DFT results

When the (11-20) face of rhombohedral ordered Ga<sub>0.5</sub>Al<sub>0.5</sub>P (R3m) (9.7 Å film) is calculated with PET-OMAD-S (machine-learned potential), the surface energy γ is 1.0 J/m2. We ran MACE-MPA-0+D3(BJ) (machine-learned potential) on In<sub>Zn</sub> in cubic zinc telluride (1 in 16) and found that its energy of substitution is 0.4 eV. When the (110) face of tetragonal ordered PbS<sub>0.5</sub>Se<sub>0.5</sub> (P4mm) (12.3 Å film) is calculated with LDA (remark: doubtful: it includes the strain energy of another functional's geometry), the surface energy γ is 0.4 J/m2. We ran PBE on rhombohedral Rh-Co compound RhCo (R-3m) and found that its a is 2.643 angstrom and its c-axis lattice parameter is 12.73 angstrom. We ran PBEsol on V<sub>S</sub><sup>0</sup> (site 4 of 5) in trigonal Zn<sub>6</sub>S<sub>5</sub>Se (P3m1) (36-atom cell) and found that its mean outward NN displacement Δr around the defect is -0.315 angstrom and its maximum host-atom displacement is 0.563 angstrom. When the (100) surface of HfPtGe2 (Pmn21) (5.7 Å film) is calculated with PBE (remark: doubtful: it includes the strain energy of another functional's geometry), the surface energy γ is 1.3 J/m2. When the (10-10) face of rhombohedral TiTaC<sub>2</sub> (titanium tantalum carbide) (R-3m) (4.5 Å film) is calculated with PBE, the mean density of states in a window of roughly ±0.2 eV centred on E<sub>F</sub> is 0.719 states/eV per atom. We ran PBE+D3(BJ) on a 2D sheet of rhombohedral YZrCl<sub>2</sub> (yttrium zirconium chloride) (R3m) (1 layer) and found that its mean density of states in a window of roughly ±0.2 eV centred on E<sub>F</sub> is 0.919 states/eV per atom. We ran PBE on monoclinic ordered Hf<sub>0.5</sub>Zr<sub>0.5</sub>SnSe<sub>4</sub> (C2) (remark: doubtful: it includes the strain energy of another functional's geometry) and found that its ΔH<sub>mix</sub> relative to ZrSnSe<sub>4</sub> (I-4) and HfSnSe<sub>4</sub> (I-4) is 0.045 meV per atom. When a neutral Pt vacancy in LaPt4In (F-43m) (24-atom cell, from the pure elements) is calculated with PBE (remark: doubtful: it includes the strain energy of another functional's geometry), the E<sub>f</sub> is 1.5 eV. When Ga<sub>Si</sub> in hexagonal ordered Ge<sub>1.5</sub>Si<sub>1.5</sub>N<sub>4</sub> (P-6) (1 in 6) is calculated with LDA, the energy of substitution is 3.5 eV. We ran PBEsol on Ag<sub>Cd</sub> in monoclinic Be<sub>3</sub>CdO<sub>4</sub> (beryllium cadmium oxide) (Pm) (1 in 4) and found that its energy of substitution is 2.1 eV. When a (11-20) thin film of NaCrSe<sub>2</sub> (sodium chromium selenide) (about 8 Å thick (on the ordered crystal's own axes), with Cu for the outermost Na) is calculated with PBE, the largest atomic spin magnetic moment is 2.894 μB. We ran PBE on Cd<sub>Mg</sub><sup>0</sup> in trigonal MgCdZnO<sub>3</sub> (magnesium cadmium zinc oxide) (P3m1) (24-atom cell, from the pure elements) and found that its E<sub>f</sub> is 3.9 eV. We ran vdW-DF-cx on tetragonal ThCoSi<sub>3</sub> (thorium cobalt silicide) (I4mm) and found that its mean density of states in a window of roughly ±0.4 eV centred on E<sub>F</sub> is 0.374 states/eV per atom. When Se<sub>I</sub> in rhombohedral Hg<sub>2</sub>AsI (R3m) (1 in 7) is calculated with LDA, the a is 4.405 angstrom, the c-axis lattice parameter is 22.13 angstrom, the average distance from the dopant site to its 4 nearest neighbors is 2.695 angstrom and the relative variation of the volume per atom is -2.294 %. When the (100) face of orthorhombic TiWO<sub>5</sub> (titanium tungsten oxide) (Pmn2<sub>1</sub>) (7.6 Å film) is calculated with PBE, the surface energy γ is 0.4 J/m2. When rhombohedral Ga<sub>4</sub>C<sub>3</sub> (gallium carbide) (R-3m) is calculated with PBE (remark: doubtful: the gap is so narrow that the bands may be inverted), the CBM effective mass is 0.21 m_e. When Si<sub>As</sub> (site 5 of 6) in monoclinic Ga<sub>2</sub>AlAs<sub>3</sub> (gallium aluminum arsenide) (Pm) (1 in 12) is calculated with PBE (remark: doubtful), the net μ<sub>spin</sub> per cell is 0.228 μB and the largest atomic spin magnetic moment is 0.021 μB. When F<sub>O</sub> in tetragonal hafnium oxide (25% F) is calculated with PBE, the calculated HOMO-LUMO gap is 0.000 eV. We ran LDA on rhombohedral Ti<sub>2</sub>CN (R-3m) and found that its E<sub>f</sub> is -1.6 eV atom⁻¹. When the (11-20) face of hexagonal CaGa<sub>2</sub>P<sub>2</sub> (calcium gallium phosphide) (P6<sub>3</sub>/mmc) (5.8 Å film) is calculated with PBE+D3 (remark: doubtful: it includes the strain energy of another functional's geometry), the surface energy γ is 1.1 J/m2. We ran r2SCAN on cubic ordered LiZnAs<sub>0.75</sub>P<sub>0.25</sub> (P-43m) and found that its CBM effective mass is 0.30 m_e. When the (110) face of chalcopyrite silver gallium selenide (8.4 Å film) is calculated with SCAN, the ionization energy is 5.9 eV.